Q: What does r2SCAN+rVV10 give for the band of the bend of OH bonded to Ge (4 modes per cell) at the reacting site before the step O-H* + SiMe3(NMe2) → O-SiMe3* + HNMe2 on germanium (100)-(2×1) surface with one OH group and one hydrogen atom per dimer and the groups lined up on one side of the row (1.3 nm² per periodic cell)?
A: The harmonic wavenumber of the band's lowest mode is 927 cm-1 and the harmonic wavenumber of the band's highest mode is 949 cm-1.

Task: estimate the r2SCAN+rVV10//rev-vdW-DF2 result for CH4 on CHC-precovered Rh(111) (4.0 CHC/nm²) (slab cell with a surface area of 1.01 nm²) (remark: the same calculation in rev-vdW-DF2 missed its lab check on clean surfaces; the surface itself rearranges; the slab's lower magnetic state isn't used).
Answer: adsorption energy (negative if bound) -0.27 eV and change in adsorption energy from the clean surface (positive if weaker) -0.06 eV

Task: estimate the r2SCAN+rVV10 result for a shorted capacitor of tetragonal (P4mm) BaTiO3 (001) between SrO-ended SrRuO3(001) electrodes (17 cation planes thick, ending in TiO2, at -0.6% biaxial strain, cubic perovskite SrRuO3 strained to fit the film, abrupt single-domain model, at the interface that the polarization points away from) (remark: not checked against measurements).
Answer: areal density of contacts from the film's Ti to the electrode's O 6.4 per nm², shortest length of contacts from the film's Ti to the electrode's O 2.01 Å, mean length of contacts from the film's Ti to the electrode's O 2.01 Å, areal density of contacts from the film's O to the electrode's Sr 25.7 per nm², shortest length of contacts from the film's O to the electrode's Sr 2.68 Å and mean length of contacts from the film's O to the electrode's Sr 2.68 Å

Task: estimate the r2SCAN result for 30° Shockley partials in BP (F-43m, #216) (Burgers vector 1/6⟨112⟩, line along ⟨110⟩, glide plane (111), core structure: shuffle set, without the glide set's core column, dipole array with cores 15 Å apart) (remark: not checked against measurements).
Answer: smallest bond angle (at the B core) 102 degrees, largest bond angle (at the B core) 119 degrees, lowest change in an atom's Voronoi volume from the bulk (at the B core) -4.8 % and highest change in an atom's Voronoi volume from the bulk (at the B core) 29.8 %

Q: What does PBEsol + Boltzmann transport with a constant relaxation time give for NaCl-type ZrP (r2SCAN-relaxed structure) (remark: the same calculation in r2SCAN missed its lab check on Hall coefficients for a constant mean free path)?
A: The ordinary weak-field Hall coefficient at 295 K (negative if electron-like) is -2.04 ×10⁻¹⁰ m³/C.

Q: What does HSE06 give for the (C_O + H_i) complex in HfO2 (Pca21, #29) (most stable geometry for each charge state) (remark: not checked against measurements)?
A: The transition level above the valence band top at a hydrostatic volume change of -1.5% (-1/-3) is 5.002 eV, the transition level above the valence band top at a hydrostatic volume change of +1.5% (-1/-3) is 4.904 eV, the transition level above the valence band top at -2% biaxial strain in the (001) plane (-1/-3) is 4.943 eV, the transition level above the valence band top at +2% biaxial strain in the (001) plane (-1/-3) is 4.891 eV, the transition level above the valence band top at -1% strain under uniaxial stress along [100] (-1/-3) is 4.929 eV and the transition level above the valence band top at +1% strain under uniaxial stress along [100] (-1/-3) is 4.972 eV.

Q: What does PBEsol give for the Si vacancy on Si-terminated MnP-type IrSi(011) (ideal cut, lowest-energy termination) (remark: the same calculation in r2SCAN missed its lab check on pure metals' adatoms; the perfect crystal would probably distort at 0 K; the crystal distorts easily, so it may depend on the cell; may not be converged with the cell's size)?
A: The activation energy of diffusion, formation plus migration (across [100], stoichiometric crystal at 300 °C) is 2.80 eV.

Task: estimate the ωB97M-V//ωB97X-D3(BJ) result for SnOCl2 → SnOCl + Cl (gas phase) (remark: not checked against measurements).
Answer: bond dissociation energy at 0 K 2.72 eV

Task: estimate the rev-vdW-DF2 result for cyclo[CCCH2CH2CCCHCH] adsorbed on Ru(0001).
Answer: shortest bond from adsorbate C to surface Ru 1.99 Å and longest C-C bond length within the adsorbate 1.55 Å

Q: What does r2SCAN-D4//ωB97X-D3(BJ) give for the gas-phase ion-pair formation e⁻ + SiCl(NMe2)3 → SiCl(NMe2)2⁺ + NMe2⁻ + e⁻ (remark: not checked against measurements)?
A: The thermochemical threshold energy at 0 K is 9.30 eV.

Q: What does r2SCAN+rVV10 give for the reaction MoOF4 → MoOF3* + F* at a full inhibitor layer of butanethiol (bound by BuSH → C4H9S* + ½ H2; 5.9 per nm²), less one molecule per cell, on clean molybdenum (110) surface (in-plane cell area 1.54 nm²) (remark: the inhibitors move aside, over an unknown barrier)?
A: The Bader charge of the reacting F atom at the transition state is -0.75 e.

Task: estimate the r2SCAN+rVV10 result for Ni adatom on free-standing 1H-MoS2 monolayer with a MoS_6 vacancy, one Mo removed with all six nearest S (at its adsorption site) (remark: this method missed its lab check).
Answer: distance from the sheet's mid-plane 0.00 Å

Task: estimate the PBEsol result for anatase TiO2 with 1 Mg for Ti and 2 Ta for Ti in 16 formula units (lowest arrangement found, stress-free, space group P-4m2, the ideal anatase cell's axes a ≤ b, single domain at 0 K and fixed strain) (remark: the same calculation in r2SCAN+rVV10 missed its lab check).
Answer: permittivity between fields of ±1 MV/cm (along b) 61.7, polarization induced by 1 MV/cm (along b) 5.38 μC/cm² and energy density stored at 1 MV/cm (along b) 2.65 J/cm³

Task: estimate the DD-PBE0 on HSE06 geometries result for O on N's site next to a vacancy of Al in wurtzite AlN (P63mc) (charge -1, spin 1/2, about C1 symmetry).
Answer: net spin on all the Al atoms 0.01 electrons, net spin on all the N atoms 0.99 electrons and net spin on all the O atoms 0.00 electrons

Task: estimate the r2SCAN+rVV10 result for a polar Pca2_1 HfO2(001) slab between the (110) faces of two vanadium electrodes shorted together (8 cation planes thick, bcc V strained to fit the film, abrupt single-domain model, polarization counted from cubic fluorite, at the interface that the polarization points away from) (remark: not checked against measurements).
Answer: distance from the film's outermost cations to the electrode's first plane 2.70 Å, buckling of the electrode's first plane 0.32 Å, Bader charge of the nearer half of the electrode 4.70 e/nm², mean Bader charge of the film's outermost O -1.36 e and greatest height of the film's O beyond its outermost cations 1.43 Å

Q: What does rev-vdW-DF2 give for NH adsorbed on Ir(211) precovered with 9.1 NH per nm² (1.09 nm² cell) (remark: this method missed its lab check on clean surfaces)?
A: The formation energy (against NH3(g) and H2(g)) is 0.79 eV and the change in adsorption energy from the clean surface (positive if weaker) is 1.22 eV.

Q: What does r2SCAN give for an O atom (bonded to 3 In and 1 Zn; 3.05 Å from the defect) at an O vacancy holding one H (charge -1; as H on metal; the missing O was bonded to 3 In; nearest metals Ga at 1.6 Å, In at 2.1 Å, In at 2.1 Å, In at 2.2 Å and In at 3.9 Å) in amorphous indium gallium zinc oxide with an atomic ratio of In:Ga:Zn = 10:1:1 (remark: such values missed their lab check; a learned potential made the glass; it may ionize in a larger cell; metals trap two of the electrons, and in HSE06 such forms are almost never as stable as charge +1)?
A: The quadrupole coupling C_Q of ¹⁷O is 2.21 MHz and the field-gradient asymmetry η is 0.37.

Task: estimate the LAK result for C15 TaCr2 (r2SCAN-relaxed structure).
Answer: product ρλ of resistivity and mean free path (constant mean free path) 10.6 ×10⁻¹⁶ Ω m²

Q: What does LAK give for froodite (PdBi2) (r²SCAN geometry, b < c < a setting)?
A: The mean Fermi velocity is 8.17 ×10⁵ m/s.

Q: What does PBEsol on r2SCAN geometries give for Li migration by the interstitial mechanism in WSi2 (I4/mmm) (remark: not checked against measurements)?
A: The migration barrier (within the (001) plane) is 2.26 eV and the upper bound on the migration barrier (in all three dimensions) is 3.11 eV.

Q: What does harmonic transition-state theory on optB88-vdW//rev-vdW-DF2 give for the reaction CH3OH* → CH3* + OH* on Si-terminated C49-TiSi2(021) (axes a < c < b) (remark: the same calculation in rev-vdW-DF2 missed its lab check on barriers; a structure isn't fully relaxed; a lower path, on which other bonds change too, may exist)?
A: The log10 of the forward rate constant in s⁻¹ (200 °C) is 7.6, the log10 of the forward rate constant in s⁻¹ (300 °C) is 8.7, the log10 of the forward rate constant in s⁻¹ (400 °C) is 9.4, the log10 of the backward rate constant in s⁻¹ (300 °C, per site at unit coverages) is -10.4 and the log10 of the reaction probability per collision from the gas (300 °C) is -3.1.

Task: estimate the HSE06 ΔSCF result for an O atom (bonded to 2 Si at 1.62 to 1.67 Å with an angle of 129°; 1.9 Å from the defect's centre; 5.2 Å into the amorphous Si4O5N2 from the interface) at a Si dangling bond (backed by two N and one O) with added F (charge 0; 4.1 Å into the amorphous Si4O5N2 from the interface) in a stack of Si(001) with an overlayer of Si4O5N2 (remark: atoms' shifts narrowly missed their lab check; one small model of the interface).
Answer: core-level O 1s binding-energy shift (relative to the mean line inside the amorphous Si4O5N2 without the defect) 0.56 eV

Q: What does CCSD(T)//ωB97X-D3(BJ) give for the gas-phase reaction e + CoHCl2 → CoHCl⁺ + Cl + 2e with rearrangement of the fragment ion (remark: not checked against measurements; spin-contaminated)?
A: The thermochemical threshold energy at 0 K is 11.51 eV.

Task: estimate the PBEsol result for Co at the coincidence interface of Ru(0001) with N-terminated WC-type TaN(0001) (one solute atom per 1.01 nm², matched at 16:13 surface cells, rotated by 13.9°, TaN strained by 2.2% and 2.2%) (remark: the same calculation in r2SCAN missed its lab check; an idealized interface, with no sites tried inside the TaN; the fracture surfaces are metastable).
Answer: Rice-Wang change in the work of separation per solute atom (negative if embrittling) (solute on the Ru fracture surface) 0.12 eV